Simulation summary

* OH-terminated α-cristobalite SiO2(101) with 4.9 single Si-OH groups per nm², band of the symmetric Al-C stretch of CH3 bonded to Al (one mode per cell) at the reacting site after the step O-SiMe3* + AlMe3 → O-AlMe2* + SiMe4 (earlier: SiMe3(NMe2) binds at O-H and loses NMe2 as HNMe2), computational cell 1.6 nm² in area: rev-vdW-DF2 (remark: not checked against measurements; the product may have lower forms; less sure, as it couples to atoms that were held) infrared intensity (per cell, field normal to the surface) 9.8 km/mol
* 2×1-reconstructed (100) face of silicon with one hydrogen atom chemisorbed on every dimer atom, band of the bend of CH bonded to two C (the 6th highest in wavenumber of 9 such; one mode per cell) at the reacting site after the step Si-H* + SiPh(OMe)3 → Si-SiPh(OMe)2* + MeOH, computational cell 1.2 nm² in area: r2SCAN+rVV10 (remark: not checked against measurements; the product may have lower forms) infrared intensity (per cell, field normal to the surface) 0.0 km/mol
* β-Si3N4(0001) (NH2: 6.0 nm⁻², NH: 6.0 nm⁻²), band of the rock of CH3 bonded to N (the lower in wavenumber of 2 such; one mode per cell) at the reacting site after the step N-Hf(NH2)(NEtMe)2* + NH3 → N-Hf(NH2)2(NEtMe)* + HNEtMe (earlier: Hf(NEtMe)4 binds at N-H and loses NEtMe as HNEtMe, then NH3 replaces the grafted group's NEtMe with NH2, releasing HNEtMe), computational cell 1.5 nm² in area: DFT (PBEsol) (remark: not checked against measurements; the product may have lower forms) infrared intensity (per cell, field normal to the surface) 0.0 km/mol
* amorphous InGaZnO4 surface carrying 6.9 × 10¹⁴ OH/cm², band of the Si-O stretch of OH bonded to Si (mixed with the bend of OH bonded to two Zn; one mode per cell) at the reacting site after the step O-SiH2(NEt2)* + H2O → O-SiH2(OH)* + HNEt2 (earlier: SiH2(NEt2)2 binds at O-H and loses NEt2 as HNEt2), computational cell 1.2 nm² in area: r2SCAN+rVV10 (remark: not checked against measurements; one small patch, and a learned potential made the glass; the product may have lower forms) infrared intensity (per cell, field normal to the surface) 5.7 km/mol